BeAlBO4 (I212121)
functional: DFT-r2SCAN
volume per atom: 8 Å³ per atom

Be3N2 (P63/mmc)
functional: r²SCANh
formation enthalpy: -1.2 eV per atom
lab value: formation enthalpy -136.5 kcal/mol (β, hexagonal, 298 K)

Fe2VO5 (C2/c), transition: Néel
functional: r²SCAN+U fit to orders
MFA antiferromagnetic transition temperature T_N by energy-mapping analysis: 423 K
Curie-Weiss temperature from energy mapping: -189 K
width of the magnon spectrum from mapping the energies of magnetic orders onto a spin model: 59 meV
magnon velocity from energy mapping: 15.1 km/s

Al2Se3 (Cmc21)
functional: DFT-HSE06
theoretical Eg^dir: 3.20 eV
D_calc: 3.88 g/cm3
lab value: Al2Se3 (defect wurtzite, P63mc): band gap 3.1 eV (300 K); Al2Se3 (α): density 3.91 g/cm³

Ga2SbAs (Pmc21)
functional: r²SCAN+rVV10
net magnetic moment μ: 0.0 μB/atom

C14 YOs2 (P63/mmc)
functional: DFT-r2SCAN
D_calc: 14.54 g/cm3
energy above the convex hull of competing phases: -212 meV/atom
cohesion energy: 7.12 eV per atom
electronic DOS g(EF): 1.00 per eV per atom

AgBiCr2O8 (I-4)
functional: DFT-r2SCAN
D_calc: 6.10 g/cm3
energy above the convex hull of competing phases: -21 meV/atom
cohesion energy: 4.44 eV per atom

Mn3CrO6 (P1)
functional: r²SCAN+U
remark: the magnetic order is undecided
net magnetic moment μ: 0.0 μB/atom

Mn2Sb2O5 (C2)
functional: r²SCAN+U
formation enthalpy: -1.6 eV per atom

Cs3NaAu4 (P4/mmm)
functional: DFT-HSE06
theoretical band gap: 0.0 eV

Cr3V3O10 (P-1)
functional: r²SCAN+U
net magnetic moment μ: 0.0 μB/atom

HSi2O3Br (P1)
functional: rev-vdW-DF2
D_calc: 2.38 g/cm3
energy above the convex hull of competing phases: 37 meV/atom

BaMn4GeSe3 (Amm2)
functional: DFT-r2SCAN
formation enthalpy: -0.9 eV per atom

HfZr2Si3O12 (I41/amd)
functional: DFT-r2SCAN
theoretical band gap: 5.3 eV

Cs3InH6 (I4/m)
functional: DFT-r2SCAN
net magnetic moment μ: 0.0 μB/atom

U2TiO6 (P2/c)
functional: DFT-r2SCAN
D_calc: 9.07 g/cm3
energy above the convex hull of competing phases: 19 meV/atom

CaMn4Fe3O12 (Im-3)
functional: DFT-HSE06
electronic band gap at the HSE06 level: 0.00 eV

ScHfN2 (R-3m)
functional: DFT-r2SCAN
formation enthalpy: -2.1 eV per atom

FeTlAs (P4/mmm)
functional: DFT-r2SCAN
net magnetic moment μ: 0.0 μB/atom

LiInSe2 (Pna21)
functional: r²SCAN+rVV10
D_calc: 4.48 g/cm3
energy above the convex hull of competing phases: -72 meV/atom
cohesion energy: 3.44 eV per atom
lab value: density 4.47 g/cm³ (orthorhombic)

EuRhSi (I41md)
functional: DFT-r2SCAN
formation enthalpy: -0.8 eV per atom

Rb3Ca2H6 (I4/mmm)
functional: DFT-PBE
max. atomic moment: 0.06 μB
volume magnetization μ0M: 0.04 T
Fermi-level spin polarization magnitude: 11 %
E(lowest non-FM order) − E(FM): 18 meV per magnetic atom

NbBe2H9 (P1)
functional: PBE0
theoretical band gap: 4.3 eV

Cs2PbHgF6 (Fm-3m)
functional: DFT-r2SCAN
net magnetic moment μ: 0.0 μB/atom

VMo3O6 (R32)
functional: r²SCAN+U
volume per atom: 12 Å³ per atom

Cs3Cu3Sb2 (R-3m)
functional: HSE06 with spin-orbit coupling
HSE06 band gap including spin-orbit coupling: 1.92 eV
HSE06 spin-splitting energy ΔE at the VBM: 0.000 meV
Rashba spin-orbit coupling parameter at the top of the valence band in HSE06: 0.00 eV Å
HSE06 spin splitting at the conduction band minimum: 0.000 meV
Rashba parameter at the conduction band minimum (HSE06): 0.00 eV Å
HSE06 VBM valley splitting: 0.000 meV

TlPbBr3 (R-3)
functional: r²SCAN+rVV10
volume per atom: 38 Å³ per atom

Na2LaBiS4 (C2)
functional: r²SCAN+rVV10
formation enthalpy: -1.5 eV per atom

Li2ZnS2 (P3m1), ISPIN = 1
functional: DFT-r2SCAN
formation enthalpy: -1.3 eV per atom

BiCdO2I (I4mm)
functional: r²SCAN, static, by perturbation theory
d_powder(ω = 0): 6.95 pm/V
largest zero-frequency second-harmonic coefficient d for co-polarized fields: 14.44 pm/V

SrLaMnO4 (Cmcm)
functional: r²SCAN+U
D_calc: 6.07 g/cm3
energy above the convex hull of competing phases: 6 meV/atom
electronic DOS g(EF): 0.14 per eV per atom

Y2PtTl (P4/mmm)
functional: DFT-r2SCAN
volume per atom: 24 Å³ per atom